Calculated properties

DFT (PBEsol) run on Sn2Pb5Si (space group Pmm2) finished: V/N = 36.5 Å³ per atom
DFT (PBEsol) run on MnAl (space group Pm-3m), +0.75% [111] uniaxial strain finished: magnetic moment per atom = 0.93 μ_B/atom
HSEsol run on OCl2 (space group I4_1/amd) finished: calculated band gap = 3.11 eV
r²SCAN+rVV10 run on ZrSn2SSe5 (space group P3m1) finished: CBM effective mass = 0.44 m0
CHGNet 0.3.0 (machine-learned potential) run on SrNi4O8 (space group R-3m) finished: wavenumber of the lowest-lying optical phonon at the Brillouin zone centre (negative if imaginary) = 51.81 1/cm
HSE06 hybrid DFT run on Cu2InBSe4 (space group Aem2) finished: calculated band gap = 0.92 eV
SOGGA11 run on Co4CuIn3 (space group P3m1) finished: magnetic moment per atom = 0.69 μ_B/atom
MEAM (force field) run on Mn3Fe4 (space group I4/mmm) finished: stiffness matrix element C44 = 100.1 GPa, ν_VRH = 0.302, longitudinal wave velocity of the polycrystalline aggregate = 5.619 km s⁻¹, transverse acoustic velocity vT in polycrystalline form = 2.994 km s⁻¹, ΘD (elastic) = 435.0 K